Simulation summary

Ga$_{2}$Te$_{5}$ in No. 87; GGA-PBE; density: 5.49 g/cm³; energy above competing phases: 6 meV/atom; cohesive energy: 2.71 eV/atom [expt.: density 5.85 g/cm³ (tetragonal, single crystal, directly measured density)]